SiGe3 (P-6m2) / PBE / enthalpy of formation: 0.0 eV/atom
Zr2CaBaO6 (P4/mmm) / LDA / enthalpy of formation: -3.6 eV/atom
LiPSe2 (Cm) / PET-MAD-S 1.6 (machine-learned potential) / enthalpy of formation: -0.6 eV/atom
AlGaMgO4 (R3m) / r2SCAN / enthalpy of formation: -2.7 eV/atom
LuLiO2 (I4_1/amd) / PBE / enthalpy of formation: -2.9 eV/atom
Zr2SrBaO6 (Pmm2) / PBE / enthalpy of formation: -3.3 eV/atom
CuAu-I Ga0.5Al0.5As / PBEsol / enthalpy of formation: -0.4 eV/atom
Zr3Se (P6_322) / PBEsol / enthalpy of formation: -0.4 eV/atom
Ta3Te2 (Aem2) / PBE / enthalpy of formation: -0.2 eV/atom
PbCaF4 (P4/mmm) / rSCAN (remark: doubtful: it includes the strain energy of another functional's geometry) / enthalpy of formation: -3.4 eV/atom
B6N5P (R32) / PET-OMat-S (machine-learned potential) (remark: doubtful: it includes the strain energy of another functional's geometry) / enthalpy of formation: -0.8 eV/atom
Fe2ThH2 (P6/mmm) / PET-OMat-S (machine-learned potential) / enthalpy of formation: -0.1 eV/atom
titanium nitride fluoride (F-43m) / PET-MAD-S 1.6+D3(BJ) (machine-learned potential) / enthalpy of formation: -2.1 eV/atom
ordered GaP0.25As0.75 (R3m) / PET-OMat-S+D3(BJ) (machine-learned potential) / enthalpy of formation: -0.3 eV/atom
SnTiS3Se (P3m1) / PBE+D3(BJ) / enthalpy of formation: -0.9 eV/atom
InTlCu2Se4 (I-4) / PET-OMAD-S (machine-learned potential) / enthalpy of formation: -0.3 eV/atom